Simulation summary

| Compound | Case | Method | Remark | Gain of s electrons in the atom's sphere (relative to the same atom without the defect) |
|---|---|---|---|---|
| amorphous Ga-Zn mixed oxide with a molar Ga-to-Zn ratio of 2:1 | Ga atom (with a share of the trapped electrons; neighbours O at 1.79, 1.97 and 1.99 Å; nearest metal Ga at 2.44 Å; 1.23 Å from the defect) at an O vacancy (charge 0; the missing O was bonded to 2 Ga and 1 Zn; nearest metals Ga at 1.2 Å, Ga at 1.5 Å, Zn at 2.7 Å, Ga at 3.5 Å and Zn at 3.6 Å) | r2SCAN | a learned potential made the glass; includes a lasting rearrangement of the glass | 0.10 |
| a-InGaZnO (In:Ga:Zn = 2:1:1) | In atom (with a share of the trapped electrons; neighbours O at 2.11, 2.13, 2.26, 2.42 and 2.47 Å; nearest metal In at 2.79 Å; 2.28 Å from the defect) at an O vacancy holding one H (charge -1; as H on metal; the missing O was bonded to 3 In and 1 Zn; nearest metals In at 1.8 Å, In at 2.1 Å, Zn at 2.2 Å, In at 2.3 Å and Ga at 3.2 Å) | r2SCAN | a learned potential made the glass; it may ionize in a larger cell; metals trap two of the electrons, and in HSE06 such forms are almost never as stable as charge +1 | 0.13 |
| amorphous In-Zn mixed oxide with a molar In-to-Zn ratio of 1:5 | Zn atom (with a share of the trapped electrons; neighbours O at 2.01, 2.08 and 2.15 Å; nearest metal In at 2.61 Å; 5.16 Å from the defect) at interstitial H (charge -1; as a hydroxyl; nearest metals Zn at 2.3 Å, Zn at 2.5 Å, Zn at 2.5 Å, Zn at 2.5 Å and In at 2.8 Å) | r2SCAN | a learned potential made the glass; it may ionize in a larger cell; metals trap two of the electrons, and in HSE06 such forms are almost never as stable as charge +1; includes a lasting rearrangement of the glass | 0.09 |
| a-InGaZnO (In:Ga:Zn = 3:1:1) | In atom (with a share of the trapped electrons; neighbours O at 2.03, 2.10, 2.26 and 2.52 Å; nearest metal In at 2.85 Å; 1.89 Å from the defect) at an O vacancy (charge 0; the missing O was bonded to 4 In; nearest metals In at 1.8 Å, In at 1.9 Å, In at 2.3 Å, In at 2.8 Å and Zn at 3.8 Å) | r2SCAN | a learned potential made the glass; the structure isn't a minimum in HSE06; includes a lasting rearrangement of the glass | 0.09 |